Computed values

compound & symmetry & case & theory & remark & defect formation energy [eV] \\
\hline
InPS$_4$ & No. 82 & neutral indium monovacancy, 30-atom cell, from the pure elements & PBEsol & - & 3.88 \\
Ti4C3N & R-3m & neutral N-on-C antisite (site 1 of 2), 32-atom cell, from the pure elements & PBE & - & -1.73 \\
HfPdNi$_2$Ge$_2$ & No. 99 & neutral antisite nickel on the hafnium sublattice, 24-atom cell, from the pure elements & PBE & doubtful: it includes the strain energy of another functional's geometry & 0.80 \\
Al3BN4 & P-42m & neutral Al vacancy (site 2 of 2), under +2.4% of biaxial strain in the (001) plane, 32-atom cell, from the pure elements & PBEsol & - & 7.68 \\